DFT results

Calculations on a surface Hf atom (bonded to 6 O, and to O of the adsorbate; 1.1 Å below the adsorbate-free surface's top heavy atom) beside intact adsorbed EtOH on hydroxylated monoclinic HfO2(001) surface (7.6 bridging OH/nm²) (0.95 nm⁻² coverage) with r2SCAN ΔSCF on r2SCAN+rVV10 geometries (remark: its lab check passed, but had no case like this; its calibration, in a metal, may not carry over; less sure for a transition metal in a compound) yield a BE(Hf 4f7/2) relative to E_vac of the surface prior to adsorption (single-line experimental calibration) of 21.45 eV.